Bi$_2$Sb$_2$Te$_3$ (#166), neutral vacancy on the antimony sublattice, 28-atom simulation cell, with respect to the elemental phases
functional: SevenNet-0 (machine-learned potential)
formation energy: 0.28 eV

S$_3$SeSnZn$_2$ (#8)
functional: SOGGA11
formation energy: -0.44 eV atom⁻¹

Ti8ZnSb2 (P-1)
functional: HSE12s
D(E) averaged from about 0.4 eV below to about 0.4 eV above E$_F$: 0.746 states/eV per atom

Sc5As4Se (Immm), neutral O interstitial, 30-atom cell
functional: DFT (r2SCAN)
D(E) averaged from about 0.4 eV below to about 0.4 eV above E$_F$: 0.141 states/eV per atom